First-principles data

| Crystal | Symmetry | System | Theory | Result |
|---|---|---|---|---|
| PdRuNiTa | Pmmm, no. 47 | 99Ru Mössbauer spectrum | r2SCAN | Ru isomer shift relative to Ru metal -0.10 mm/s; electric quadrupole interaction parameter eQV_zz for ruthenium -0.52 mm/s; electric field gradient V_zz at Ru -6.66 ×10²¹ V/m²; ruthenium electric field gradient (EFG) asymmetry parameter 0.30 |
| Ti2HfSr3O9 | P-3m1, no. 164 | - | r2SCAN | B/G 1.61; longitudinal wave velocity 7.46 km/s; S-wave velocity V_S 4.35 km/s; mean sound speed 4.82 km/s; T_Debye 617 K; κ_min 1.7 W/(m·K) |